{"formula": "Ta substituting for Ti at the (011) twin boundary in C54 TiSi2", "case": "0.88 solute atoms per nm², with a the shortest axis and c the longest", "xc": "RPBE", "remark": "not checked against measurements; the solute's site lies off the boundary plane", "E_seg (best site, relative to the matching site in bulk TiSi₂, negative if bound) [eV]": 0.06}